Simulation summary

At the HISS level, Ti on Hf's site near the interface of amorphous HfO2 on amorphous InGaZn4O7 (0.7 Å into the amorphous HfO2 from interface 1, at a site bonded to 5 O) (remark: one site in one model; shallow levels aren't counted) shows an only stable charge state within the gap of amorphous InGaZn4O7 of 0.00 e.